| formula | space group | system | method | γ_surf [J/m²] |
|---|---|---|---|---|
| Sr₂PtH₆ | No. 64 | (110) slab, film 5.1 angstroms in thickness | PET-MAD-S 1.6 (machine-learned potential) | 0.69 |
| Cs2SbOF5 | I4mm | (100) surface, 9.5 Å film | DFT-HSE06 | 0.11 |